Within HSE06+SOC, hole-type charge carriers in LaLiO₂ (space group P2₁/c) is found to have a S at carrier concentration 1e+18 cm⁻³ and T = 900 K of 789 μV/K, a S at carrier concentration 1e+19 cm⁻³ and T = 900 K of 591 μV/K, a S at carrier concentration 1e+20 cm⁻³ and T = 900 K of 393 μV/K and a S at carrier concentration 1e+21 cm⁻³ and T = 900 K of 203 μV/K.
Within r2SCAN+rVV10 and r2SCAN, BiSr₄NTe (space group I4mm) is found to have a maximum TSM electromechanical coupling k² of 7.0 %, a largest thin-film piezoelectric coefficient e_31,f of 0.80 C/m² and an energy-harvesting figure of merit FOM_max of 4.3 GPa.
Within HSE06+SOC, ZnCu₂GeTe₃S (space group Cm) is found to have an undoped Seebeck coefficient at 300 K in the density-of-states scattering model of -366 μV/K, an undoped Seebeck coefficient at 600 K in the density-of-states scattering model of -259 μV/K and an undoped Seebeck coefficient at 900 K in the density-of-states scattering model of -198 μV/K.
Within r2SCAN+U, FeMg₂F₆ (space group P4₂/mnm) (absolute temperature 300 K) is found to have a lattice thermal conductivity along the a axis within a single 100 nm grain of 7.6 W/(m·K), a lattice thermal conductivity along the b axis within a single 100 nm grain of 7.6 W/(m·K) and a lattice thermal conductivity along the c axis within a single 100 nm grain of 8.3 W/(m·K).